Computed values

## tetragonal SrAuP [I4_1md, no. 109], (100) facet, 8.5-Å-thick slab
rev-vdW-DF2 results
remark: doubtful: it includes the strain energy of another functional's geometry
surface formation energy: 1.03 J/m²

## Ni6AgBi [P4/mmm]
PET-OMat-S (machine-learned potential) results
incompressibility: 153 GPa

## tetragonal In4PAs2Sb [I-42m, no. 121], (100) facet, 6.1-Å-thick slab
HISS results
remark: doubtful: it includes the strain energy of another functional's geometry
surface formation energy: 0.88 J/m²

## trigonal Pb6Se5Te [P-3m1, no. 164], (10-10) facet, 11.3-Å-thick slab
DFT (r2SCAN) results
mean NN distance: 2.897 angstrom
separation of the film's two opposite outermost atomic planes: 10.01 angstrom
closest atom–atom distance: 2.776 angstrom

## trigonal Cd2HgTe3 [P3m1, no. 156], P incorporated on the Te sublattice (P_{Te}) (next to 3 Cd and 1 Hg), 1 out of 12
DFT (r2SCAN) results
cell parameter a: 4.582 angstrom
cell length c: 11.32 angstrom
average bond length at the dopant site (4 nearest neighbors): 2.509 angstrom
relative change in mean atomic volume: -2.983 %

## hexagonal Ta3NbZn12 [P-6m2, no. 187]
r2SCAN+D3(BJ)-ATM+SOC results
remark: doubtful: it includes the strain energy of another functional's geometry
mixing enthalpy with respect to P-6m2 TaZn3 and P-6m2 NbZn3: 1.570 meV atom⁻¹

## rhombohedral Si7C4Ge3 [R3, no. 146], neutral Si vacancy defect (Vac_{Si}) (next to 3 C), 42-site supercell
hybrid DFT (HSE06) results
calculated largest gap near EF: 0.810 eV
calculated gap between the highest occupied and lowest unoccupied levels: 0.810 eV

## SrCaPdGa [Amm2]
DFT-PBEsol results
calculated electronic band gap: 0.00 eV